First-principles data

formula; symmetry; case; functional; remark; result; lab value
rock salt CaSe; Fm-3m; -; GGA-PBEsol; -; static dielectric constant ε0 12.0; static permittivity 7.8
ferroelectric LiNbO3; R3c; -1.5% biaxial strain in the (10-10) plane; GW (G0W0@PBE); -; computed Eg 4.96 eV; unstrained LiNbO3 (R3c): optical gap 3.79 eV
S5SeSn3; P3m1; -; PET-OMat-S+D3(BJ) (machine-learned potential); -; V/N 23.2 Å^3/atom; -
CoNi3Si8; R-3m; +1.12% shear, axes [1-100] and [11-20]; GFN1-xTB (tight binding); -; "elastic strain energy 0.148 meV/atom; τ_shear 0.293 GPa"; -
B1 CdTe; -; -; PET-OMat-S (machine-learned potential); -; "GH 20.27 GPa; Hill Young's modulus EH 52.31 GPa; Voigt-Reuss-Hill Poisson ratio ν_VRH 0.290; polycrystalline longitudinal sound velocity 3.152 km/s; transverse sound velocity vt of the polycrystalline aggregate 1.713 km/s; Debye temperature from elastic constants 185.5 K"; "CdTe (F-43m): shear modulus 13.9 GPa (polycrystal), Young's modulus 35.9 GPa (ceramic, 298 K, hot pressed), longitudinal speed of sound 3.08 km/s; CdTe (sphalerite, F-43m): Debye temperature 164 K (0 K); CdTe (zincblende, F-43m): Poisson's ratio 0.41, transverse speed of sound 1.7 km/s (300 K)"
AsGaInSb; P3m1; -; HSE06+D3(BJ); doubtful: the step to a band edge, which was taken from another method's bands, may not hold here; computed Eg 0.00 eV; -
YSc2InN4; I-4m2; -; GW (G0W0@PBE); -; computed Eg (direct) 1.573 eV; -
O6Pb2SnTi; Pmm2; under biaxial strain of -0.8% in the (001) plane; GGA-PBE; -; electron effective mass m* 0.83 m_e; -